First-principles data

optB88-vdW//r2SCAN+rVV10 run on clean (110) facet of Mo, bis(cyclopentadienyl)dihydridomolybdenum adsorbed on a full inhibitor layer of acetylacetone (enol) (bound by Hacac → C5H7O2* + ½ H2; 3.3 per nm²), less one molecule per cell,, 1.54 nm² periodic slab model (remark: not checked against measurements) finished: adsorption energy for molecular (undissociated) adsorption, negative if favourable = -0.93 eV
PBEsol Born charges run on H-terminated Si(001)-(2×1), cell's unreacted Si-H bonds (14, held in place) around the step H* + H* → H2(g) (with one atom from each of two neighbouring top atoms that aren't dimerised (SiH-H and SiH-H); each site atom also has an outer H), slab model with a cell area of 2.4 nm² (remark: not checked against measurements; the product may have lower forms; rough, from few k-points) finished: sum of the infrared intensities of their stretching vibrations after the step, for light polarized along the surface normal = 187 km/mol